Computed values

monoclinic EuBr₃·6H₂O (space group No. 13) | r²SCAN+rVV10 | gap slope with pressure: 61.0 meV/GPa | theoretical gap slope with log volume: -1.28 eV | theoretical least direct gap slope with log volume: -1.21 eV | log moment slope with log volume: 0.12 | hydrostatic bulk modulus: 21.0 GPa